First-principles data

r2SCAN run on Sm₂C₃N₆ in C2/m finished: K/G = 2.59, longitudinal sound velocity = 5.80 km/s, transverse elastic wave velocity vt = 2.93 km/s, vm = 3.28 km/s, Debye temperature (ΘD) = 410 K, minimum phonon thermal conductivity = 1.1 W/(m K)
r2SCAN run on Sn₂Cu₂HfY in P3̄m1 (remark: metallic, and in good metals electrons carry most of the heat) finished: K/G = 1.68, longitudinal sound velocity = 4.42 km/s, transverse elastic wave velocity vt = 2.55 km/s, vm = 2.83 km/s, Debye temperature (ΘD) = 309 K, minimum phonon thermal conductivity = 0.71 W/(m K)
r²SCAN+rVV10 run on NaCl-type TlBr finished: K/G = 3.35, longitudinal sound velocity = 2.17 km/s, transverse elastic wave velocity vt = 1.00 km/s, vm = 1.13 km/s, Debye temperature (ΘD) = 102 K, minimum phonon thermal conductivity = 0.21 W/(m K); vs experiment: TlBr (CsCl type, Pm-3m): longitudinal speed of sound = 2.133 km/s (single crystal, 293 K, Hill average of single-crystal constants, ultrasonic pulse), transverse speed of sound = 1.096 km/s (single crystal, 298 K, Hill average of single-crystal constants, ultrasonic pulse); TlBr (Pm-3m): Debye temperature = 115 K
r2SCAN run on Ni₈Zr in I4/mmm (remark: metallic, and in good metals electrons carry most of the heat) finished: K/G = 2.31, longitudinal sound velocity = 5.93 km/s, transverse elastic wave velocity vt = 3.11 km/s, vm = 3.48 km/s, Debye temperature (ΘD) = 458 K, minimum phonon thermal conductivity = 1.3 W/(m K)
r2SCAN run on Ir₂RuSc₃ in P3̄m1 (remark: metallic, and in good metals electrons carry most of the heat) finished: K/G = 2.06, longitudinal sound velocity = 5.21 km/s, transverse elastic wave velocity vt = 2.83 km/s, vm = 3.15 km/s, Debye temperature (ΘD) = 369 K, minimum phonon thermal conductivity = 0.94 W/(m K)
r²SCAN+rVV10 run on double perovskite LuLiCs₂Cl₆ finished: K/G = 1.77, longitudinal sound velocity = 3.44 km/s, transverse elastic wave velocity vt = 1.95 km/s, vm = 2.17 km/s, Debye temperature (ΘD) = 214 K, minimum phonon thermal conductivity = 0.45 W/(m K)
r²SCAN+U+rVV10 run on VFrBr₃ in P6₃/mmc finished: K/G = 1.85, longitudinal sound velocity = 2.49 km/s, transverse elastic wave velocity vt = 1.40 km/s, vm = 1.55 km/s, Debye temperature (ΘD) = 146 K, minimum phonon thermal conductivity = 0.29 W/(m K)
r2SCAN run on Mn4ZnSiC2 in P-6m2 (remark: metallic, and in good metals electrons carry most of the heat) finished: K/G = 1.95, longitudinal sound velocity = 6.66 km/s, transverse elastic wave velocity vt = 3.68 km/s, vm = 4.10 km/s, Debye temperature (ΘD) = 549 K, minimum phonon thermal conductivity = 1.6 W/(m K)
r²SCAN+rVV10 run on Sc₅PTe₅ in C2/m (remark: metallic, and in good metals electrons carry most of the heat) finished: K/G = 1.51, longitudinal sound velocity = 4.72 km/s, transverse elastic wave velocity vt = 2.80 km/s, vm = 3.10 km/s, Debye temperature (ΘD) = 313 K, minimum phonon thermal conductivity = 0.66 W/(m K)
r2SCAN run on RhPd₂Ge in Fmmm (remark: metallic, and in good metals electrons carry most of the heat) finished: K/G = 3.20, longitudinal sound velocity = 4.87 km/s, transverse elastic wave velocity vt = 2.29 km/s, vm = 2.58 km/s, Debye temperature (ΘD) = 314 K, minimum phonon thermal conductivity = 0.88 W/(m K)
r2SCAN run on Cr3FeIr12 in P4/mmm (remark: metallic, and in good metals electrons carry most of the heat) finished: K/G = 1.54, longitudinal sound velocity = 5.52 km/s, transverse elastic wave velocity vt = 3.26 km/s, vm = 3.61 km/s, Debye temperature (ΘD) = 448 K, minimum phonon thermal conductivity = 1.2 W/(m K)
r²SCAN+rVV10 run on Ba3Bi2S7 in C2/m finished: K/G = 1.79, longitudinal sound velocity = 3.54 km/s, transverse elastic wave velocity vt = 2.00 km/s, vm = 2.22 km/s, Debye temperature (ΘD) = 216 K, minimum phonon thermal conductivity = 0.45 W/(m K)
r2SCAN run on Ca6ZnIn5 in Cmmm (remark: metallic, and in good metals electrons carry most of the heat) finished: K/G = 1.63, longitudinal sound velocity = 3.95 km/s, transverse elastic wave velocity vt = 2.30 km/s, vm = 2.55 km/s, Debye temperature (ΘD) = 251 K, minimum phonon thermal conductivity = 0.52 W/(m K)
r2SCAN run on ZrTiCS in P-6m2 (remark: metallic, and in good metals electrons carry most of the heat) finished: K/G = 1.41, longitudinal sound velocity = 7.97 km/s, transverse elastic wave velocity vt = 4.81 km/s, vm = 5.32 km/s, Debye temperature (ΘD) = 657 K, minimum phonon thermal conductivity = 1.7 W/(m K)
r²SCAN+U run on V₉O₂₂ in P2₁/m (remark: metallic, and in good metals electrons carry most of the heat) finished: K/G = 1.79, longitudinal sound velocity = 6.03 km/s, transverse elastic wave velocity vt = 3.41 km/s, vm = 3.80 km/s, Debye temperature (ΘD) = 490 K, minimum phonon thermal conductivity = 1.3 W/(m K)
r2SCAN run on SrAuGa3 in Cmcm (remark: metallic, and in good metals electrons carry most of the heat) finished: K/G = 2.24, longitudinal sound velocity = 3.75 km/s, transverse elastic wave velocity vt = 1.98 km/s, vm = 2.22 km/s, Debye temperature (ΘD) = 239 K, minimum phonon thermal conductivity = 0.56 W/(m K)
r2SCAN run on Ca₂N₂F in C2/c (remark: metallic, and in good metals electrons carry most of the heat) finished: K/G = 1.91, longitudinal sound velocity = 6.55 km/s, transverse elastic wave velocity vt = 3.64 km/s, vm = 4.05 km/s, Debye temperature (ΘD) = 492 K, minimum phonon thermal conductivity = 1.3 W/(m K)
r2SCAN run on SnNi₄Y in F4̄3m (remark: metallic, and in good metals electrons carry most of the heat) finished: K/G = 3.05, longitudinal sound velocity = 5.00 km/s, transverse elastic wave velocity vt = 2.39 km/s, vm = 2.68 km/s, Debye temperature (ΘD) = 330 K, minimum phonon thermal conductivity = 0.92 W/(m K)
r2SCAN run on IrAg₂O₄ in C2/m (remark: metallic, and in good metals electrons carry most of the heat) finished: K/G = 2.99, longitudinal sound velocity = 4.37 km/s, transverse elastic wave velocity vt = 2.10 km/s, vm = 2.36 km/s, Debye temperature (ΘD) = 301 K, minimum phonon thermal conductivity = 0.88 W/(m K)
r2SCAN run on SmOF in Pnma finished: K/G = 2.74, longitudinal sound velocity = 5.12 km/s, transverse elastic wave velocity vt = 2.54 km/s, vm = 2.85 km/s, Debye temperature (ΘD) = 359 K, minimum phonon thermal conductivity = 1.0 W/(m K)
r2SCAN run on NiMg₂Y in Cmcm (remark: metallic, and in good metals electrons carry most of the heat) finished: K/G = 2.17, longitudinal sound velocity = 5.00 km/s, transverse elastic wave velocity vt = 2.67 km/s, vm = 2.98 km/s, Debye temperature (ΘD) = 324 K, minimum phonon thermal conductivity = 0.76 W/(m K)
r2SCAN run on Zn₄Y in Cmcm (remark: metallic, and in good metals electrons carry most of the heat) finished: K/G = 3.39, longitudinal sound velocity = 4.25 km/s, transverse elastic wave velocity vt = 1.95 km/s, vm = 2.20 km/s, Debye temperature (ΘD) = 252 K, minimum phonon thermal conductivity = 0.67 W/(m K)
r²SCAN+rVV10 run on YbOCl in R3̄m finished: K/G = 1.88, longitudinal sound velocity = 3.36 km/s, transverse elastic wave velocity vt = 1.88 km/s, vm = 2.09 km/s, Debye temperature (ΘD) = 236 K, minimum phonon thermal conductivity = 0.57 W/(m K)
r2SCAN run on pyrite-type MgSe2 in Pa-3 finished: K/G = 1.63, longitudinal sound velocity = 4.73 km/s, transverse elastic wave velocity vt = 2.74 km/s, vm = 3.05 km/s, Debye temperature (ΘD) = 321 K, minimum phonon thermal conductivity = 0.71 W/(m K)
r2SCAN run on La3Ga5HfO14 in P321 finished: K/G = 2.79, longitudinal sound velocity = 5.64 km/s, transverse elastic wave velocity vt = 2.78 km/s, vm = 3.12 km/s, Debye temperature (ΘD) = 391 K, minimum phonon thermal conductivity = 1.1 W/(m K)
r2SCAN run on Cu₉Pd₂Rh in P4/mmm (remark: metallic, and in good metals electrons carry most of the heat) finished: K/G = 3.46, longitudinal sound velocity = 4.92 km/s, transverse elastic wave velocity vt = 2.25 km/s, vm = 2.53 km/s, Debye temperature (ΘD) = 327 K, minimum phonon thermal conductivity = 0.98 W/(m K)
r2SCAN run on SnAg₇Sr₂ in P4̄m2 (remark: metallic, and in good metals electrons carry most of the heat) finished: K/G = 5.48, longitudinal sound velocity = 3.11 km/s, transverse elastic wave velocity vt = 1.19 km/s, vm = 1.35 km/s, Debye temperature (ΘD) = 140 K, minimum phonon thermal conductivity = 0.37 W/(m K)
r2SCAN run on ZnPt₃Si₅ in C2/c (remark: metallic, and in good metals electrons carry most of the heat) finished: K/G = 5.51, longitudinal sound velocity = 4.71 km/s, transverse elastic wave velocity vt = 1.80 km/s, vm = 2.04 km/s, Debye temperature (ΘD) = 242 K, minimum phonon thermal conductivity = 0.73 W/(m K)
r2SCAN run on NbP2S8 in P-4n2 finished: K/G = 2.04, longitudinal sound velocity = 3.20 km/s, transverse elastic wave velocity vt = 1.74 km/s, vm = 1.94 km/s, Debye temperature (ΘD) = 197 K, minimum phonon thermal conductivity = 0.43 W/(m K)
r²SCAN+rVV10 run on Bi₃Ba₅ in P6₃/mcm finished: K/G = 1.66, longitudinal sound velocity = 2.79 km/s, transverse elastic wave velocity vt = 1.61 km/s, vm = 1.79 km/s, Debye temperature (ΘD) = 151 K, minimum phonon thermal conductivity = 0.27 W/(m K)
r2SCAN run on BiAu₂Pd in Pmmn (remark: metallic, and in good metals electrons carry most of the heat) finished: K/G = 5.19, longitudinal sound velocity = 3.03 km/s, transverse elastic wave velocity vt = 1.19 km/s, vm = 1.35 km/s, Debye temperature (ΘD) = 148 K, minimum phonon thermal conductivity = 0.41 W/(m K)
r2SCAN run on Hf2NiGeSi in C2/m (remark: metallic, and in good metals electrons carry most of the heat) finished: K/G = 2.02, longitudinal sound velocity = 5.07 km/s, transverse elastic wave velocity vt = 2.77 km/s, vm = 3.09 km/s, Debye temperature (ΘD) = 366 K, minimum phonon thermal conductivity = 0.94 W/(m K)